compound & symmetry & case & theory & result \\
\hline
Ti & P63/mmc & Ge migration by the vacancy mechanism, hcp, on Ti's site, paired with a vacancy of Ti & DFT-r2SCAN & barrier to migration along the (0 0 1) plane 0.93 eV; highest TS energy among impurity hops 0.93 eV; three-dimensional diffusion barrier (upper limit) 1.32 eV; diffusion activation energy 3.12 eV; formation energy of a vacancy 2.34 eV; vacancy–solute binding energy (positive values indicate attraction) 0.15 eV \\
BaGe2O5 & Cmce & interstitial Ba & r2SCAN with HSE06 band edges & no-phonon line energy for hole trapping by the defect in charge state +1 2.37 eV; Franck-Condon shift d$_{FC}$ for capture of a hole by a center of charge +1 0.62 eV; luminescence peak if a centre of charge +1 captures a hole radiatively 1.76 eV; emission linewidth at 300 K for hole capture by the +1 charge state 0.59 eV \\